Calculated properties

Crystal, Case, Functional, Remark, Molecular adsorption energy (negative if bound) [eV]
"methylated amorphous SiO2 (a model of SiOCH), with 2.8 Si-CH3 and 1.4 OH per nm²", "butylsilane adsorbed, 1.45 nm² cell", optB88-vdW//r2SCAN+rVV10, not checked against measurements; one patch of a glass that a learned potential made; the slab may have a lower form, -0.83